Computed values

* LiZnPS4 (lithium zinc thiophosphate) [I-4], (100) facet, 8.6-Å-thick slab: GGA-PBE ionization energy 6.04 eV
* AlN (aluminum nitride) [F-43m], (110) facet, 9.3-Å-thick slab: HSE06@PBE ionization energy 6.64 eV; vs experiment: AlN (P63mc): ionisation energy 9.5 eV (air-exposed epitaxial film, unchanged after sputter and anneal, synchrotron ARUPS)
* ordered SnS0.5Se1.5 [P-3m1], atomically thin sheet, 2 ML: RPBE+D3 ionization energy 5.96 eV
* ε-molybdenum trioxide, atomically thin sheet, number of layers: 1: vdW-DF2 ionization energy 8.64 eV; vs experiment: MoO3 (Pnma): ionisation energy 9.5 eV
* alpha-cristobalite-like CO2 [P41212], (100) surface, 4.1 Å film: GGA-PBE ionization energy 8.06 eV
* ordered CdI1.5Cl0.5 [R-3m], atomically thin sheet, 2 ML: r2SCAN+D3(BJ) ionization energy 6.63 eV
* GeSi4C [P3m1], (11-20) facet, 3.6-Å-thick slab: LDA ionization energy 5.05 eV
* ZrNF (zirconium nitride fluoride) [F-43m], (110) facet, 3.6-Å-thick slab: GGA-PBE ionization energy 5.60 eV
* YAgTe2 [P-421m], (100) facet, 13.8-Å-thick slab: GGA-PBEsol ionization energy 5.35 eV
* MgCd2S3 [Imm2], (010) facet, 18.4-Å-thick slab: HSE06@PBE ionization energy 6.95 eV
* ordered AlP0.4As0.6 [R3m], (11-20) facet, 6.0-Å-thick slab: r²SCAN ionization energy 5.64 eV
* ordered In0.75Ga0.25Te [I-42m], (100) facet, 8.3-Å-thick slab: LDA ionization energy 5.12 eV
* PbCdSeTe [R3m], (11-20) surface, 4.4 Å film: LDA ionization energy 5.44 eV
* InGaSe2 [R3m], sheet, 1 layer: SCAN (remark: doubtful) ionization energy 6.08 eV
* epsilon-indium monoselenide [P-6m2], atomically thin sheet, number of layers: 1: LDA ionization energy 6.21 eV
* ordered In0.75Al0.25P [Cm], (010) facet, 6.2-Å-thick slab: HSE06@PBE ionization energy 5.77 eV